{"compound": "orthorhombic InBO₃", "space_group": "Pnnm", "method": "DFT (r2SCAN)", "conduction-band density of states effective mass [m_e]": 0.44, "smallest principal value of the conduction-band effective mass tensor [m_e]": 0.39, "effective electron mass m_n* in the direction of largest mass [m_e]": 0.49, "vertical energy gap from the conduction band edge to the next band up [eV]": 1.44, "DOS effective mass m_d* for holes [m_e]": 4.21, "effective hole mass m_h* along the direction of smallest mass [m_e]": 1.06}
{"compound": "trigonal TaTeSe", "space_group": "P3m1", "method": "r2SCAN+rVV10", "net magnetic moment μ [μB per atom]": 0.00}